{"formula": "the aqueous cleavage of the Si-N bond of SiF3-NH2 (a cluster model of silicon nitride) by HF", "case": "3 further explicit waters, etchant at 1 mol/L, associative path", "xc": "PBE0-D3(BJ)/SMD//B3LYP-D4", "remark": "this method missed its lab check; ωB97M-V's Si-N barriers are far below those from measured etch rates", "Gibbs free energy barrier at 25 °C (largest rise from the reactants or any preceding minimum) [kJ mol⁻¹]": 71.6, "log10 of the reaction rate per bond in 1/s from the Eyring equation at 25 °C with 1 M etchant": 0.3}
{"formula": "aqueous Ge-S scission with HBr as the etching species (GeH2(OH)-SGeH3 cluster for GeS2)", "case": "3 extra explicit H2O, [preassociated etchant] = 1 M, direct route, no adduct", "xc": "ωB97M-V/C-PCM//B3LYP-D4", "remark": "this method missed its lab check", "Gibbs free energy barrier at 25 °C (largest rise from the reactants or any preceding minimum) [kJ mol⁻¹]": 75.6, "log10(k_Eyring/s⁻¹) per bond at 25 °C with 1 mol/L pre-associated etchant": -0.5}